Simulation summary

## low-density a-InGaZnO4 model with ρ = 5.53 g·cm⁻³, O atom (bonded to 2 In and 3 Zn; 3.54 Å from the defect) at an O vacancy holding one H (charge -1; as H on metal; the missing O was bonded to 1 In, 1 Ga and 1 Zn; nearest metals Ga at 1.8 Å, Zn at 1.9 Å, In at 2.6 Å, Ga at 2.8 Å and Ga at 3.4 Å)
r2SCAN results
remark: such values missed their lab check; a learned potential made the glass; metals trap two of the electrons, and in HSE06 such forms are almost never as stable as charge +1
quadrupole coupling C_Q of ¹⁷O: -1.40 MHz
field-gradient asymmetry η: 0.47